Calculated properties

* MgTiN2 (R-3m): r²SCAN+rVV10 enthalpy of formation -1.6 eV/atom
* Fe14GaAl (Cmmm, #65): DFT-r2SCAN enthalpy of formation -0.1 eV/atom
* LaMnCuP2 (I-4m2, #119): DFT-r2SCAN enthalpy of formation -1.0 eV/atom
* NaAg7Hf4(PO4)8 (P1, #1): r²SCANh enthalpy of formation -2.4 eV/atom
* YNbSi (P4/nmm, #129): r²SCAN+rVV10 enthalpy of formation -0.7 eV/atom
* Hf2N (P-3m1): DFT-r2SCAN enthalpy of formation -1.4 eV/atom
* CaAgIn4 (Cmcm, #63): DFT-r2SCAN enthalpy of formation -0.3 eV/atom
* BaC4O4 (I4/mcm, #140): DFT-HSE06 enthalpy of formation -1.2 eV/atom
* Ag3PS4 (Pmn21): DFT-r2SCAN enthalpy of formation -0.3 eV/atom
* Sc4PdZn3 (P4/mmm, #123): DFT-r2SCAN enthalpy of formation -0.5 eV/atom
* PbTi7(CO3)16 (P-1, #2): r²SCANh enthalpy of formation -1.9 eV/atom
* Sc4As3Se (Cmmm, #65): r²SCAN+rVV10 enthalpy of formation -1.7 eV/atom
* LaRh3Ge2 (P6/mmm, #191): r²SCAN+rVV10 enthalpy of formation -0.9 eV/atom
* Zr5CuSn3 (P6_3/mcm, #193): r²SCAN+rVV10 enthalpy of formation -0.6 eV/atom
* CsNdZnTe3 (Cmcm, #63): DFT-HSE06 enthalpy of formation -1.3 eV/atom
* Cu2CdSiSe3S (Cm, #8): r²SCANh enthalpy of formation -0.6 eV/atom